Calculated properties

bare tetragonal W2N(001), of the β-Mo2N type, etch step *NH + HCl(g) → Cl (on 2 W) + *NH-H (HCl splitting its H-Cl bond; once the site has reacted with 1 HCl), 1.46 nm² cell
functional: r²SCAN+rVV10
remark: not checked against measurements; a barrierless path may exist; a higher saddle may lie on the way; a lower path may exist; its electronic state is in doubt; the reference surface relaxed to a lower form; the saddle covers only a later part of the step; the surface is metastable, as it has a lower form
barrier height measured from the initial state of the reaction path: 1.58 eV

Rh in place of one Ru atom 2.2 Å below the Ru/Si-terminated CsCl-type RuSi(110) surface
functional: rev-vdW-DF2
remark: this method missed its lab check on pure metals
reaction energy ΔE for host + Rh(s) → Rh-substituted host + Ru(s): -0.28 eV
impurity segregation energy, E(this site) − E(same site type 4.2 Å deep): -0.17 eV

bare silicon (100) surface with p(2×2) buckled dimers, reaction Si(OEt)4 → Si(OEt)3* + OEt* (dissociative adsorption), 1.18 nm² cell
functional: r²SCAN+rVV10
remark: not checked against measurements
pre-reaction adsorption energy (negative = energetically favorable): -1.68 eV
reaction energy relative to the separated reactants: -2.73 eV
ΔE from the isolated reactants to the product at the lowest-energy site found: -2.82 eV

InGaZnO4 in the amorphous state, reaction Zn-O + H2S → Zn-SH + H-O of one molecule with one Zn-O bond, lowest found in a search over such bonds
functional: PBE0-D3(BJ) on r²SCAN+rVV10 geometries
remark: barely checked against measurements; a learned potential made the glass; probably about 0.2 eV too low, to judge by coupled cluster on molecules; the search is unsure in glasses with a metal; the molecule may have easier ways to react; the attacked bond doesn't fully break
ETS (vs. free gas + empty glass): 1.15 eV

oxygen vacancy (V_O) in amorphous indium tin oxide with In:Sn = 9:1, mean over sites
functional: HISS
remark: a learned potential made the glass; leaves out levels buried in the valence band, so may be too shallow; some of its traps are shallow in r2SCAN, and may ionise in a larger cell
occupied defect-state KS energy minus CBM energy, charge 0: -1.09 eV

hydroxylated (0001) surface of wurtzite ZnO with 5.6 bridging OH groups per nm², surface Zn atom (bonded to H and 3 O; 1.1 Å below the adsorbate-free surface's top heavy atom) beside reacted SiH3(NiPr2) (split into C6H16NSi (on O) and H (on Zn)), coverage 0.92 per nm²
functional: HSE06 ΔSCF on r²SCAN+rVV10 geometries
remark: its lab check passed, but had no case like this; the slab has an unscreened polarization field; the slab's own field lowers the top's lines by roughly 0.2 eV against the substrate's; its calibration, in a metal, may not carry over; other products may be lower
Zn 2p3/2 binding energy (referenced to the vacuum level of the adsorbate-free surface, calibrated to one measured line): 1024.03 eV

monoclinic ZrO2 (P21/c), N on O's site next to N on O's site, charge +3, spin 1/2, on the O site with 3 Zr at a mean 2.09 Å and the O site with 3 Zr at a mean 2.09 Å, about C1 symmetry, nucleus: O with 4 Zr at 2.13 to 2.33 Å, 2.83 Å from the atom with the most spin
functional: PBEsol on HSE06 geometries
a_iso(¹⁷O): -1.57 MHz
¹⁷O dipolar hyperfine coupling T (A∥ = a_iso + 2T): -2.50 MHz
quadrupolar coupling constant χ of oxygen-17: 0.80 MHz
N↑ − N↓ in the atom's Voronoi cell: 0.018 electrons

Ta atom inserted into amorphous Si3N4, mean over cells' lowest sites
functional: DFT (r2SCAN)
remark: not checked against measurements; a learned potential made the glass; the guest binds to a flaw of the glass in some cells; charge or spin leaves the guest in some cells
donor level (+/0) above Ev: 1.84 eV

zircon-type HfSiO4, nearest-neighbor N_O–N_O pair, charge +1, spin 1/2, about C1 symmetry, nucleus: Hf with 7 O at 2.09 to 2.28 Å and 1 N at 2.39 Å, 3.27 Å from the atom with the most spin
functional: PBEsol on HSE06 geometries
remark: a lower, rearranged state exists
N↑ − N↓ in the atom's Voronoi cell: 0.031 electrons

RuO4 adsorbed on the Ru(0001) surface precovered with 5.9 × 10^14 CO/cm², 1.02 nm² cell
functional: r²SCAN+rVV10//rev-vdW-DF2
remark: the same calculation in rev-vdW-DF2 missed its lab check on clean surfaces; an adsorbed state may be short-lived; it may split as it lands; a ligand has nearly left the adsorbed molecule
ΔΔE_ads vs. clean surface (positive = weaker binding): 0.65 eV

Pt(111) surface under thermal ALD of Pt with PtF6, HI and H2 supplied in turn, doses: 10 Pa for 2 s then 100 Pa for 10 s then 100 Pa for 10 s, with 5 s purges
functional: a mean-field microkinetic model on RPBE//rev-vdW-DF2 (worse than guessing on published processes)
remark: this model missed its lab check; etching; that may be false, as this functional puts deposition too far uphill
net number of Pt atoms deposited per unit area per cycle at 200 °C: -0.43 atoms/nm²
net number of Pt atoms deposited per unit area per cycle at 300 °C: -210 atoms/nm²
net number of Pt atoms deposited per unit area per cycle at 400 °C: -47000 atoms/nm²

[TeO(OH)2(H2O)](aq) + C4H6O6 ⇌ [Te(C4H4O6)(OH)2](aq) + 2 H2O, ligand, in any protonation state: L-tartrate
functional: LC-ωPBE-D3(BJ)/SMD//B3LYP-D4 with no outer waters
remark: not checked against measurements, and ωB97M-V/SMD's mean absolute error on binding constants is 9.3 log units
decimal logarithm of the equilibrium constant K at 25 °C: 7.2

bare rutile TiO2(110), ordered monolayer of the phosphonic acid C7H9O3P (R-PO(OH)2 → RPO3H* + H*, R = benzyl, H* on a surface anion), 5.23 molecules per nm², 2 per cell
functional: optB88-vdW on rev-vdW-DF2 geometries
remark: not checked against measurements; sensitive to the slab's thickness; not every molecule is bonded to the surface; protons moved, so the layer isn't quite the equation's product
average reaction energy per adsorbate (uncoated surface and gas as reference, negative = favourable): -2.36 eV

amorphous oxide with a metal composition of In:Ga:Zn = 1:4:1, O atom (bonded to 1 In, 2 Ga and 1 Zn; 3.52 Å from the defect) at interstitial H (charge +1; as a hydroxyl; nearest metals Ga at 2.4 Å, Ga at 2.4 Å, Ga at 2.8 Å, Zn at 3.0 Å and Ga at 3.1 Å)
functional: DFT (r2SCAN)
remark: not checked against measurements; a learned potential made the glass; without the cell's charged background, about 0.2 eV higher per unit of positive charge; with the core hole its sign may differ
initial-state O 1s binding energy relative to the average for oxygen in the defect-free film: 0.49 eV
O 1s binding energy shift in the initial-state approximation, relative to the same atom without the defect: -0.09 eV

Ga3AlP4 (P-43m), Mn on Ga's site, an ordered alloy
functional: hybrid DFT (HSE06)
remark: less sure for a partly filled d or f shell; this method missed its lab check
acceptor ionization energy (0/−): 0.41 eV
acceptor level (0/−) below Ec: 1.88 eV

calcium and tantalum co-doped Hf0.5Zr0.5O2, antipolar orthorhombic phase (Pbca), at 6.25% and 12.5% of cation sites, respectively, stress-free, one quasi-random Hf13Zr13Ta4Ca2O64 cell
functional: DFT-LDA
remark: not checked against measurements
shortest lattice parameter of the pseudocubic cell: 4.963 Å
length of the middle pseudocubic axis: 5.017 Å
longest pseudocubic lattice parameter: 5.193 Å